{"compound": "amorphous Zr70Pb30 oxide", "method": "r2SCAN+rVV10", "remark": "a learned potential made the glass", "density d [g/cm^3]": 6.42}
{"compound": "amorphous Si₀.₅₉P₀.₂₅Al₀.₁₆O₂.₀₄₅", "method": "r2SCAN+rVV10", "remark": "a learned potential made the glass", "volumetric mass density [g/cm^3]": 2.304, "tensile modulus [GPa]": 62.860, "mean coordination of the cations": 4.042, "average bond length [Å]": 1.620, "formation energy E_f [eV per atom]": -2.821}
{"compound": "amorphous In₀.₅₈Sn₀.₃₃Ga₀.₀₉O₁.₆₇", "method": "r2SCAN+rVV10", "remark": "a learned potential made the glass", "volumetric mass density [g/cm^3]": 6.665, "tensile modulus [GPa]": 117.136, "mean coordination of the cations": 5.625, "average bond length [Å]": 2.111, "formation energy E_f [eV per atom]": -1.796}
{"compound": "amorphous La53Ti47 oxide", "method": "r2SCAN+rVV10", "remark": "a learned potential made the glass", "volumetric mass density [g/cm^3]": 5.315, "tensile modulus [GPa]": 95.377, "mean coordination of the cations": 6.378, "average bond length [Å]": 2.273, "formation energy E_f [eV per atom]": -3.608}
{"compound": "Fe₀.₅₈Ga₀.₂B₀.₂₂ glass", "method": "r2SCAN meta-GGA", "remark": "a learned potential made the glass", "volumetric mass density [g/cm^3]": 7.285, "average atomic coordination": 11.645, "average bond length [Å]": 2.476, "formation energy E_f [eV per atom]": 0.011}
{"compound": "amorphous Ge₀.₅Te₀.₂₃Se₀.₂₇", "method": "r2SCAN+rVV10", "remark": "a learned potential made the glass", "density d [g/cm^3]": 5.18}
{"compound": "amorphous Hf₀.₆₃Si₀.₂₇Ta₀.₁O₂.₀₅", "method": "r2SCAN+rVV10", "remark": "a learned potential made the glass", "density d [g/cm^3]": 7.16}
{"compound": "amorphous Hf48Y33Si19 oxide", "method": "r2SCAN+rVV10", "remark": "a learned potential made the glass", "density d [g/cm^3]": 6.72}
{"compound": "amorphous In₀.₆₅Ge₀.₂₂Hf₀.₁₃O₁.₆₇₅", "method": "r2SCAN+rVV10", "remark": "a learned potential made the glass", "density d [g/cm^3]": 6.68}
{"compound": "Fe₀.₈₂Co₀.₀₈B₀.₁ glass", "method": "r2SCAN meta-GGA", "remark": "a learned potential made the glass", "density d [g/cm^3]": 7.58}
{"compound": "amorphous Mg₀.₅₂Al₀.₃₄Si₀.₁₄O₁.₃₁", "method": "a learned potential", "volumetric mass density [g/cm^3]": 2.834, "atomic number density [atoms/nm³]": 84.416, "average cation CN": 4.508}
{"compound": "Co₀.₄₉Fe₀.₂₅B₀.₂₆ glass", "method": "r2SCAN meta-GGA", "remark": "a learned potential made the glass", "density d [g/cm^3]": 7.85}
{"compound": "Fe₀.₇₅W₀.₀₇P₀.₁₈ glass", "method": "r2SCAN meta-GGA", "remark": "a learned potential made the glass", "volumetric mass density [g/cm^3]": 8.254, "average atomic coordination": 12.27, "average bond length [Å]": 2.584, "formation energy E_f [eV per atom]": -0.039}
{"compound": "Fe₀.₄₇Co₀.₃B₀.₂₃ glass", "method": "r2SCAN meta-GGA", "remark": "a learned potential made the glass", "volumetric mass density [g/cm^3]": 7.642, "average atomic coordination": 12.185, "average bond length [Å]": 2.433, "formation energy E_f [eV per atom]": -0.002}
{"compound": "amorphous As₀.₁₁Te₀.₈₉", "method": "r2SCAN+rVV10", "remark": "a learned potential made the glass", "volumetric mass density [g/cm^3]": 5.690, "tensile modulus [GPa]": 19.472, "average atomic coordination": 2.362, "average bond length [Å]": 2.813, "formation energy E_f [eV per atom]": 0.124}
{"compound": "amorphous SiAlSrOxNy (Si:Al:Sr = 74:19:7, O:N = 57:43)", "method": "r2SCAN+rVV10", "remark": "a learned potential made the glass", "volumetric mass density [g/cm^3]": 2.923, "tensile modulus [GPa]": 135.394, "mean coordination of the cations": 4.234, "average bond length [Å]": 1.823, "formation energy E_f [eV per atom]": -2.142}
{"compound": "amorphous Zn₀.₅₉In₀.₄₁O₁.₂", "method": "r2SCAN+rVV10", "remark": "a learned potential made the glass", "volumetric mass density [g/cm^3]": 6.164, "tensile modulus [GPa]": 99.579, "mean coordination of the cations": 4.701, "average bond length [Å]": 2.064, "formation energy E_f [eV per atom]": -1.635}
{"compound": "amorphous La₀.₅Ta₀.₅O₂", "method": "r2SCAN+rVV10", "remark": "a learned potential made the glass", "volumetric mass density [g/cm^3]": 7.261, "tensile modulus [GPa]": 88.054, "mean coordination of the cations": 6.583, "average bond length [Å]": 2.272, "formation energy E_f [eV per atom]": -3.453}
{"compound": "amorphous As₀.₃Se₀.₃₉S₀.₃₁", "method": "r2SCAN+rVV10", "remark": "a learned potential made the glass", "volumetric mass density [g/cm^3]": 3.778, "tensile modulus [GPa]": 14.310, "average atomic coordination": 2.293, "average bond length [Å]": 2.335, "formation energy E_f [eV per atom]": -0.012}
{"compound": "amorphous Ge₀.₂₆Se₀.₆₁S₀.₁₃", "method": "r2SCAN+rVV10", "remark": "a learned potential made the glass", "density d [g/cm^3]": 3.89}
{"compound": "amorphous Ge₀.₂₈Sb₀.₃₆Te₀.₁₇S₀.₁₉", "method": "r2SCAN+rVV10", "remark": "a learned potential made the glass", "density d [g/cm^3]": 5.22}
{"compound": "amorphous Zr₀.₈₇Y₀.₁₃O₁.₉₃₅", "method": "r2SCAN+rVV10", "remark": "a learned potential made the glass", "density d [g/cm^3]": 5.59}
{"compound": "amorphous Zn₀.₆₄Al₀.₃₆O₁.₁₈", "method": "r2SCAN+rVV10", "remark": "a learned potential made the glass", "volumetric mass density [g/cm^3]": 4.417, "tensile modulus [GPa]": 96.678, "mean coordination of the cations": 4.138, "average bond length [Å]": 1.908, "formation energy E_f [eV per atom]": -2.212}
{"compound": "amorphous Hf₀.₇Al₀.₂₃Si₀.₀₇O₁.₈₈₅", "method": "r2SCAN+rVV10", "remark": "a learned potential made the glass", "volumetric mass density [g/cm^3]": 7.772, "tensile modulus [GPa]": 137.948, "mean coordination of the cations": 5.785, "average bond length [Å]": 2.031, "formation energy E_f [eV per atom]": -3.551}